Au3InSb (#63) by r²SCAN => energy of formation -0.09 eV/atom
Au4Sb (#87) by r²SCAN => energy of formation 0.09 eV/atom
Cs3Ce3PaSe8 (#166) by r2SCAN+rVV10 => energy of formation -1.94 eV/atom
RbMgNpBr6 (#163) by r2SCAN+U => energy of formation -1.88 eV/atom
Tl2InAlTe4 (#5) by r2SCAN+rVV10 => energy of formation -0.43 eV/atom
RbEuI3 (#63) by r2SCAN+rVV10 => energy of formation -1.82 eV/atom
PbAl2GeO6 (#15) by r²SCAN => energy of formation -2.40 eV/atom
Sc3AuN (Imma) by r²SCAN => energy of formation -1.33 eV/atom